First-principles data

Formula	Case	Functional	Remark	Result
W(110) (clean surface)	reaction MoCl5 → MoCl4* + Cl* at a full inhibitor layer of octylphosphonic acid (bound by OctPO3H2 → PC8H18O3* + ½ H2; 5.4 per nm²), less one molecule per cell,, 1.48 nm² supercell	rev-vdW-DF2//r²SCAN+rVV10	not checked against measurements; an inhibitor lifts off the surface, over an unknown barrier; from a constrained structure, not a true saddle; includes a rearrangement of the surface; other bonds change too; the inhibitors move aside, over an unknown barrier; the reference layer relaxed to a lower form; the top may be a constrained point on the way into the layer; the top may be too high	transition-state energy referenced to the reactants at infinite separation -0.04 eV; change in transition-state energy due to the inhibitor (inhibited − uninhibited, most favorable site on each) 6.10 eV
amorphous HfO<sub>2</sub> surface bearing 6.7 OH groups per nm²	reaction ZnEt2 → ZnEt* + Et* (ZnEt2 = diethylzinc), 1.19 nm² supercell	ωB97M-V//r²SCAN+rVV10	r2SCAN+rVV10 missed its lab check on barriers; one patch of a glass that a learned potential made	barrier height measured from the adsorbed state 0.56 eV; transition-state energy referenced to the reactants at infinite separation -0.53 eV
a-SiO<sub>2</sub> (4.1 Si-CH<sub>3</sub>/nm²)	(1-ethyl-1,4-cyclohexadiene)(ethylbenzene)ruthenium adsorbed, A = 1.45 nm², P = 10 Pa	transition-state theory on ωB97M-V//r²SCAN+rVV10	not checked against measurements; one patch of a glass that a learned potential made; the slab may have a lower form	log₁₀ of the equilibrium fractional surface coverage of the undissociated molecule at 250 °C, reactions excluded -7.1
TiN(100) (clean surface)	reaction [C4H9S]* + RuCpEt(CO)2 → [C4H9S]Ru(C5H5)Et(CO)* + CO (RuCpEt(CO)2 = dicarbonyl(cyclopentadienyl)(ethyl)ruthenium) at a full inhibitor layer of butanethiol (bound by BuSH → C4H9S* + ½ H2; 5.6 per nm²), less one molecule per cell,, A = 1.78 nm², P = 10 Pa	transition-state theory on optB88-vdW//r²SCAN+rVV10	not checked against measurements; a higher saddle may lie on the way; from a constrained structure, not a true saddle; its electronic state is in doubt; other bonds change too; the reference layer relaxed to a lower form; with estimated vibrations	log10 of the rate constant of the reverse reaction in s⁻¹ at 250 °C 4.0
bare Ru(0001)	reaction [C2H5O]* + RuCp2 → C5H5* + [C2H5O]Ru(C5H5) (RuCp2 = bis(cyclopentadienyl)ruthenium) at a full inhibitor layer of ethanol (bound by EtOH → C2H5O* + ½ H2; 5.7 per nm²), 1.57 nm² cell, gas at 10 Pa	transition-state theory on optB88-vdW//r²SCAN+rVV10	not checked against measurements; a lower path may exist; from a constrained structure, not a true saddle; with estimated vibrations	log10 of the rate constant from the adsorbed state in s⁻¹ at 250 °C -20.7